First-principles data

Within DFT-HSE06, Mo2Mn3Co (R-3m, no. 166) is found to have a computed band gap of 0.00 eV. A La(Sr) center in Ba2SrGe6 (Immm, no. 71) (1 in 4) was studied in DFT-r2SCAN, where its density of states within about 0.4 eV of the Fermi level equals 0.264 states/eV per atom. A neutral Hf vacancy (site 7 of 7) in Hf7TaC6N2 (Cm) (48-atom cell, from the pure elements) was studied in WC (remark: doubtful: it includes the strain energy of another functional's geometry), where its formation energy equals 7.72 eV. Within DFT-r2SCAN, SrAu2In (P63/mmc, no. 194) is found to have a computed band gap of 0.00 eV. A Sb(Ir) center in NiAs-type IrSn (P63/mmc, no. 194) (8.33% Sb) was studied in DFT-r2SCAN, where its density of states within about 0.4 eV of the Fermi level equals 0.461 states/eV per atom. the Ruddlesden-Popper Sr3Fe2O6 (101) surface (11.2 Å film) was studied in SevenNet-0 (machine-learned potential) (remark: not the ground state), where its surface energy equals 0.71 J/m². NiCuSb2 (P-3m1, no. 164) was studied in DFT (LDA), where its computed band gap equals 0.00 eV. A neutral Va(Si) center in Zr3FeAl3Si2 (P31m, no. 157) (27-atom cell, from the pure elements) was studied in DFT-PBEsol, where its formation energy equals 2.47 eV. Mg2CuAl (P63/mmc, no. 194) was studied in EAM (force field), where its lowest optical phonon at the zone centre (negative if imaginary) equals 32.21 cm⁻¹. Within DFT-r2SCAN, a neutral Va(Ir) center in Sc4IrCu2In (R-3m, no. 166) (32-atom cell) is found to have a density of states within about 0.4 eV of the Fermi level of 0.664 states/eV per atom. Within vdW-DF2, a P(Ti) center in spinel TiS2 (1 in 16) (remark: doubtful: it includes the strain energy of another functional's geometry) is found to have a substitution energy of 4.90 eV. Within PBEsol+DMFT, SrMoNiP2 (I-4m2, no. 119) is found to have a largest lasting moment of a d shell in the paramagnet of 0.153 μB, a largest instantaneous moment of a d shell of 1.739 μB and a mass enhancement of the quasiparticles of 1.130. A Hf(Ti) center in Ti2InS (R-3m, no. 166) (1 in 14) was studied in DFT-r2SCAN, where its substitution energy equals 0.19 eV. A Mn(Nb) center in scheelite YNbO4 (1 in 10) was studied in MS0 (remark: doubtful: it includes the strain energy of another functional's geometry), where its substitution energy equals 4.92 eV. Within DFT-HSE06, an atomically thin sheet of TaMoS2Te2 (Pm, no. 6) (2 layers) is found to have a computed band gap of 0.00 eV. A neutral Va(Te) center (site 3 of 3) in ordered Sn0.2Ge0.8S0.4Te0.6 (Cm, no. 8) (30-atom cell, from the pure elements) was studied in DFT-PBEsol, where its formation energy equals 2.01 eV. A F(O) center (site 1 of 2) in La2PbTiO6 (R3, no. 146) (1 in 24) was studied in DFT-PBEsol, where its net spin moment of the cell equals 1 μB and its largest spin moment on one atom equals 0.120 μB. Within DFT-HSE06, NiAs-type AlP is found to have a density of states within about 0.4 eV of the Fermi level of 0.115 states/eV per atom. the Ti2Ru (010) surface (Cmcm, no. 63) (19.8 Å film) was studied in DFT-r2SCAN, where its surface energy equals 2.55 J/m². A neutral Va(Ni) center in ZrNiInSe3 (Cmcm, no. 63) (36-atom cell, from the pure elements) was studied in DFT-PBEsol, where its formation energy equals 0.76 eV. Sb4O7 (P-1) was studied in GAM, where its mean electron effective mass equals 0.92 electron masses. Within r2SCAN+rVV10, a Mn(Ta) center in Ba2LaTaO6 (R-3, no. 148) (1 in 4) (remark: doubtful: the moment doesn't fit the electron count, so bands are partly filled on this k-mesh) is found to have a net spin moment of the cell of 3.874 μB and a largest spin moment on one atom of 2.607 μB. Within DFT-PBEsol, the MgTi2Pt2 (100) surface (P4/mbm, no. 127) (11.3 Å film) is found to have a surface energy of 2.36 J/m². Within vdW-DF2, a Hf(Y) center in Y2RuFe3 (P63/mmc, no. 194) (1 in 12) is found to have a density of states within about 0.4 eV of the Fermi level of 1.125 states/eV per atom, a spin polarisation near the Fermi level of -18.94 %, a net spin moment of the cell of 23.13 μB and a largest spin moment on one atom of 1.588 μB.